{"formula": "benzaldehyde adsorbed on α-cristobalite SiO2(101) with 2.4 OSiMe3 and 2.4 OH per nm²", "case": "0.61 intact molecules per nm²", "xc": "r2SCAN+rVV10", "remark": "not checked against measurements; distant slab atoms move, so it may depend on the cell's size; one of several forms of this termination; at best metastable, as a reacted form is lower in r2SCAN+rVV10", "energy of adsorption, negative when adsorption is favorable [eV]": -0.80}